{"formula": "AuMoZr2", "sg": "P4/mmm, #123", "xc": "PBEsol", "intrinsic resistivity at 300 K [μΩ cm]": 26.1}
{"formula": "hexagonal B2Ta", "xc": "PBEsol", "intrinsic resistivity at 300 K [μΩ cm]": 9.5, "expt.": "resistivity 14 μΩ cm (298 K, probably sintered sample)"}